Simulation summary

## Ac2Pt3Si (space group P6/mmm, hexagonal)
DFT-r2SCAN results
occupied Pt d-state mismatch relative to copper: 0.28 eV